C8H5F3OS (P21/c) was studied in r²SCAN+rVV10, where its magnitude of e²qQ/h at the S site equals 30.1 MHz and its highest pure quadrupole resonance frequency of sulfur equals 16.9 MHz.

Within r2SCAN, BaLa2TiN4 (Cmcm) is found to have a magnitude of e²qQ/h at the La site of 4.44 MHz, a highest pure quadrupole resonance frequency of lanthanum of 0.879 MHz, a Vzz(Ti) of 4.38 ×10²¹ V/m², an EFG asymmetry parameter η at the Ti site of 0.24, a magnitude of e²qQ/h at the Ti site of 26.1 MHz and a highest pure quadrupole resonance frequency of titanium of 5.57 MHz.

Within r2SCAN, AgRuLa2 (P4/mmm) is found to have a magnitude of e²qQ/h at the Ru site of 8.94 MHz, a highest pure quadrupole resonance frequency of ruthenium of 2.68 MHz, a Vzz(Ag) of 1.85 ×10²¹ V/m² and an EFG asymmetry parameter η at the Ag site of 0.00.

Within r²SCAN+U, Ba2Cu2RhO6 (C2/m) is found to have a magnitude of e²qQ/h at the Cu site of 20.7 MHz, a highest pure quadrupole resonance frequency of copper of 11.6 MHz, a Vzz(Rh) of 12.6 ×10²¹ V/m² and an EFG asymmetry parameter η at the Rh site of 0.44.

Al3Co2Si (Fd-3m) was studied in r2SCAN, where its magnitude of e²qQ/h at the Al site equals 9.22 MHz, its highest pure quadrupole resonance frequency of aluminum equals 2.71 MHz, its Vzz(Si) equals -5.51 ×10²¹ V/m² and its EFG asymmetry parameter η at the Si site equals 0.00.

Within r²SCAN+U+rVV10, CuRb2Br3Cl (Immm) is found to have a magnitude of e²qQ/h at the Cu site of 43.4 MHz, a highest pure quadrupole resonance frequency of copper of 21.7 MHz, a Vzz(Cl) of 16.5 ×10²¹ V/m², an EFG asymmetry parameter η at the Cl site of 0.10, a magnitude of e²qQ/h at the Cl site of 32.5 MHz and a highest pure quadrupole resonance frequency of chlorine of 16.3 MHz.

Within r2SCAN, ScTiIr (P-62m) is found to have a magnitude of e²qQ/h at the Ti site of 16.5 MHz and a highest pure quadrupole resonance frequency of titanium of 3.54 MHz.

PdCa3Sr (Pmn21) was studied in r²SCAN+rVV10, where its magnitude of e²qQ/h at the Pd site equals 34.0 MHz and its highest pure quadrupole resonance frequency of palladium equals 10.2 MHz.

BiMgK (P4/nmm) was studied in r²SCAN+rVV10, where its magnitude of e²qQ/h at the Mg site equals 0.810 MHz, its highest pure quadrupole resonance frequency of magnesium equals 0.243 MHz, its Vzz(Bi) equals 6.39 ×10²¹ V/m², its EFG asymmetry parameter η at the Bi site equals 0.00, its magnitude of e²qQ/h at the Bi site equals 65.2 MHz and its highest pure quadrupole resonance frequency of bismuth equals 10.9 MHz.

Zn2Zr6Sc (C2/m) was studied in r2SCAN, where its magnitude of e²qQ/h at the Zn site equals 6.07 MHz and its highest pure quadrupole resonance frequency of zinc equals 1.82 MHz.

CrLaGeO5 (Pbam) was studied in r²SCAN+U, where its magnitude of e²qQ/h at the Cr site equals 3.98 MHz, its highest pure quadrupole resonance frequency of chromium equals 1.99 MHz, its Vzz(Ge) equals 3.58 ×10²¹ V/m², its EFG asymmetry parameter η at the Ge site equals 0.31, its magnitude of e²qQ/h at the Ge site equals 17.0 MHz and its highest pure quadrupole resonance frequency of germanium equals 2.80 MHz.

Pt2Co2GeSi (P4mm) was studied in r2SCAN, where its magnitude of e²qQ/h at the Ge site equals 15.9 MHz, its highest pure quadrupole resonance frequency of germanium equals 2.64 MHz, its Vzz(Si) equals -2.34 ×10²¹ V/m² and its EFG asymmetry parameter η at the Si site equals 0.00.

Within r2SCAN, GaNb4Ge (P4/mcc) is found to have a magnitude of e²qQ/h at the Ga site of 29.5 MHz, a highest pure quadrupole resonance frequency of gallium of 14.7 MHz, a Vzz(Ge) of 12.8 ×10²¹ V/m², an EFG asymmetry parameter η at the Ge site of 0.00, a magnitude of e²qQ/h at the Ge site of 60.8 MHz and a highest pure quadrupole resonance frequency of germanium of 10.1 MHz.

Within r²SCAN+rVV10, Cd2LaCsCl8 (P-1) is found to have a magnitude of e²qQ/h at the La site of 39.8 MHz, a highest pure quadrupole resonance frequency of lanthanum of 8.25 MHz, a Vzz(Cd) of 5.56 ×10²¹ V/m² and an EFG asymmetry parameter η at the Cd site of 0.72.

SrCuZn2 (R3m) was studied in r2SCAN, where its magnitude of e²qQ/h at the Cu site equals 33.0 MHz and its highest pure quadrupole resonance frequency of copper equals 16.5 MHz.

Within r²SCAN+rVV10, Tl3Bi2ScS6 (C2/m) is found to have a magnitude of e²qQ/h at the Sc site of 3.02 MHz and a highest pure quadrupole resonance frequency of scandium of 0.614 MHz.